{"compound": "SrPd6In6", "space_group": "No. 71", "method": "r2SCAN", "absorption cross section per unit volume of a small sphere in water from 400 to 700 nm [μm²/μm³]": 20, "absorption cross section per unit volume of a small sphere in water from 700 to 1350 nm [μm²/μm³]": 4.7}
{"compound": "Ca2NiGa3", "space_group": "No. 194", "method": "r2SCAN", "absorption cross section per unit volume of a small sphere in water from 400 to 700 nm [μm²/μm³]": 15, "absorption cross section per unit volume of a small sphere in water from 700 to 1350 nm [μm²/μm³]": 5.2}
{"compound": "CaRhIr", "space_group": "Imma", "method": "r2SCAN", "absorption cross section per unit volume of a small sphere in water from 400 to 700 nm [μm²/μm³]": 12, "absorption cross section per unit volume of a small sphere in water from 700 to 1350 nm [μm²/μm³]": 2.6}
{"compound": "Zr8CuAl2", "space_group": "No. 123", "method": "r2SCAN", "absorption cross section per unit volume of a small sphere in water from 400 to 700 nm [μm²/μm³]": 15, "absorption cross section per unit volume of a small sphere in water from 700 to 1350 nm [μm²/μm³]": 4.2}
{"compound": "TiSnSe4", "space_group": "P2/m", "method": "r2SCAN+rVV10", "absorption cross section per unit volume of a small sphere in water from 400 to 700 nm [μm²/μm³]": 12, "absorption cross section per unit volume of a small sphere in water from 700 to 1350 nm [μm²/μm³]": 5.5}
{"compound": "LaCuGa3", "space_group": "I4mm", "method": "r2SCAN", "absorption cross section per unit volume of a small sphere in water from 400 to 700 nm [μm²/μm³]": 13, "absorption cross section per unit volume of a small sphere in water from 700 to 1350 nm [μm²/μm³]": 4.9}
{"compound": "Nb3Cr2Ru", "space_group": "No. 123", "method": "r2SCAN", "absorption cross section per unit volume of a small sphere in water from 400 to 700 nm [μm²/μm³]": 8.2, "absorption cross section per unit volume of a small sphere in water from 700 to 1350 nm [μm²/μm³]": 3.7}
{"compound": "Sc6Bi3As2Te", "space_group": "No. 12", "method": "r2SCAN", "absorption cross section per unit volume of a small sphere in water from 400 to 700 nm [μm²/μm³]": 11, "absorption cross section per unit volume of a small sphere in water from 700 to 1350 nm [μm²/μm³]": 5.3}